{"formula": "rhombohedral V-Mo compound VMo₄", "sg": "No. 166", "case": "Zr replacing vanadium (Zr_V), 1 in every 7 substituted", "xc": "PBEsol", "remark": "doubtful", "substitution energy [eV]": 0.5}
{"formula": "Sc12GaAl3", "sg": "P4/mmm", "case": "neutral Sc interstitial, 32-atom cell, from the pure elements", "xc": "r²SCAN", "formation energy [eV]": 3.3}
{"formula": "monoclinic Mn-Fe-Ni compound MnFe₅Ni₆", "sg": "No. 12", "xc": "PBEsol", "shortest distance between two atoms [Å]": 2.444}
{"formula": "tetragonal Pt-Ag-Zn compound Pt₂AgZn₂", "sg": "No. 127", "xc": "HSEsol", "density of states within about 0.2 eV of the Fermi level [states/eV per atom]": 0.219}
{"formula": "rhombohedral Al2 N1 P1", "sg": "No. 160", "xc": "PBEsol", "elastic constant C44 [GPa]": 48.52, "Poisson's ratio (Hill average)": 0.297, "Vickers hardness (empirical estimate) [GPa]": 8.076, "longitudinal speed of sound in a polycrystal [km/s]": 8.207, "transverse speed of sound in a polycrystal [km/s]": 4.411, "elastic Debye temperature [K]": 595.3}
{"formula": "AgAuAl2O4", "sg": "P-6m2", "xc": "r²SCAN", "lattice constant a [Å]": 2.890, "lattice constant c [Å]": 12.24, "density [g/cm³]": 7.931, "mean distance to the nearest neighbour [Å]": 1.967, "shortest distance between two atoms [Å]": 1.916}
{"formula": "hcp cobalt", "sg": "No. 194", "case": "substitutional Li impurity (Li_Co), 1 in every 36 substituted", "xc": "r²SCAN", "substitution energy [eV]": 0.9}
{"formula": "Y5Rh2Pd", "sg": "Fmmm", "case": "neutral Pd vacancy, 32-atom cell, from the pure elements", "xc": "PET-OMat-S (machine-learned potential)", "formation energy [eV]": 2.5}
{"formula": "Zn3Al", "sg": "P4/mmm", "case": "(110) surface, 7.8 Å film", "xc": "mBEEF", "calculated band gap [eV]": 0.0}
{"formula": "(110)-oriented tetragonal Ta-Mo compound TaMo₂ surface", "sg": "No. 123", "case": "film 6.7 angstroms in thickness", "xc": "HISS", "remark": "doubtful: it includes the strain energy of another functional's geometry", "surface energy [J/m²]": 3.5}
{"formula": "Sc3CoRh2Pt6", "sg": "C2/m", "xc": "PBEsol", "calculated band gap [eV]": 0.0}
{"formula": "Mg6PtIn2", "sg": "P31m", "case": "Zn substituting for Pt, 1 in 6", "xc": "optB88-vdW", "density of states within about 0.4 eV of the Fermi level [states/eV per atom]": 0.368}
{"formula": "(010)-oriented orthorhombic Fe-Pt compound Fe₂Pt₃ surface", "sg": "No. 43", "case": "film 12.9 angstroms in thickness", "xc": "r²SCAN", "remark": "doubtful: it includes the strain energy of another functional's geometry", "surface energy [J/m²]": 1.9}
{"formula": "A-type Y2O3", "sg": "P-3m1", "case": "Ta substituting for Y, 1 in 18", "xc": "LDA", "net spin moment of the cell [μB]": 2, "largest spin moment on one atom [μB]": 1.151}
{"formula": "Cd2HgSe2Te", "sg": "P3m1", "case": "Sb substituting for Te, 1 in 4", "xc": "r²SCAN", "substitution energy [eV]": 1.0}
{"formula": "NbIr3", "sg": "Pm-3m", "case": "Ti substituting for Ir, 1 in 24", "xc": "r2SCAN+SOC", "density of states within about 0.4 eV of the Fermi level [states/eV per atom]": 0.446}